DFT results

When O vacancy with added H near the amorphous Al2O3/amorphous SiO2 interface (in the amorphous SiO2, 1.7 Å away from interface 1) is calculated with r2SCAN meta-GGA (remark: one site in one model; a metastable level in HSE06; the same calculation in HSE06 missed its lab check), the ε(0/-1) − E_VBM, a-Al2O3 is 3.07 eV.